Within DFT (r2SCAN), the (001) surface plane of palladium (Pd) in Fm$\bar{3}$m (17.6 Å film) is found to have a γ$_{surf}$ of 1.75 J/m2. As measured, Pd (fcc, Fm-3m) has a mean surface energy of 2.1 J/m².

Within PET-MAD-S 1.6 (machine-learned potential), the (100) surface plane of ε-SnAg$_3$ (7.3 Å film) is found to have a γ$_{surf}$ of 0.72 J/m2.

The (10$\bar{1}$0) surface plane of SrNaAs in P$\bar{6}$2m (6.7 Å film) was studied in MACE-MPA-0 (machine-learned potential), where its γ$_{surf}$ equals 0.66 J/m2.

The (010) surface of Ta2AsP in Imm2 (3.4 Å film) was studied in PET-MAD-S 1.6 (machine-learned potential), where its γ$_{surf}$ equals 1.88 J/m2.

Within optB88-vdW, the (110) surface plane of RuAl$_2$ in Fm$\bar{3}$m (8.2 Å film) (remark: doubtful: it includes the strain energy of another functional's geometry) is found to have a γ$_{surf}$ of 1.61 J/m2.

Within PET-OMat-S (machine-learned potential), the (110) surface plane of fct iron platinum (9.5 Å film) is found to have a γ$_{surf}$ of 2.22 J/m2.

Within PET-OMat-S (machine-learned potential), the (10-10) surface of Zr2AlN in P63/mmc (14.1 Å film) is found to have a γ$_{surf}$ of 1.97 J/m2.

The (001) surface plane of yttrium niobate (YNbO$_4$) in P2/c (7.9 Å film) was studied in RPBE (remark: doubtful: it includes the strain energy of another functional's geometry), where its γ$_{surf}$ equals 0.55 J/m2.